| Compound | Space group | Case | Method | Electron work function [eV] |
|---|---|---|---|---|
| NbZnGa2 | P4/mmm, No. 123 | (111) surface | r2SCAN+rVV10 | 4.58 |
| Hf2Ni3Si4 | Cmce, No. 64 | (101) surface, no spin | r2SCAN | 4.45 |
| Hf4Al3 | P6/mmm, No. 191 | (11-22) surface | r2SCAN | 3.82 |
| L21 LuCu2In | - | (110) surface | r2SCAN | 3.86 |
| Ti4AlCO2 | P63/mmc, No. 194 | (10-12) surface | r2SCAN | 3.31 |
| Ta2Se | P4/nmm, No. 129 | (001) surface | r2SCAN | 3.72 |
| L12 LuAl3 | Pm-3m | (211) surface | r2SCAN | 3.90 |
| Ru3Os | P63/mmc, No. 194 | (0001) surface | r2SCAN | 5.14 |
| Tb2FeCo3 | R-3m, No. 166 | (01-12) surface | r2SCAN | 3.25 |
| LaMg2Pd | Cmcm, No. 63 | (041) surface | r2SCAN | 3.05 |
| Ta3AlC | Cmcm, No. 63 | (130) surface | r2SCAN | 4.55 |
| CaAs2P | P-1 | (10-1) surface | r2SCAN+rVV10 | 4.87 |
| Ti5N2 | C2/c | (21-1) surface | r2SCAN+rVV10 | 3.31 |
| SrAg | Pnma | (101) surface | r2SCAN | 2.64 |
| CoCuSb2 | P-3m1, No. 164 | (0001) surface | r2SCAN | 4.41 |
| Sc2PdIn | Fm-3m, No. 225 | (110) surface | r2SCAN | 3.80 |
| RbHgAs | P63/mmc, No. 194 | (0001) surface | r2SCAN+rVV10 | 1.31 |
| Zr3ZnGa3 | C2/m, No. 12 | (10-1) surface | r2SCAN | 3.76 |
| Ta4GeB | P4/mcc, No. 124 | (211) surface | r2SCAN | 4.41 |
| Ni3Pt4Ga | I4/mmm, No. 139 | (001) surface | r2SCAN | 4.49 |
| KSrBi2 | C2/m, No. 12 | (101) surface | r2SCAN | 2.75 |
| MoCr2C | Cmcm | (112) surface, no spin | r2SCAN | 4.58 |
| AgIn2 | Fm-3m | (331) surface | r2SCAN | 4.13 |
| Au2Ga | Cmc21, No. 36 | (130) surface | r2SCAN | 4.63 |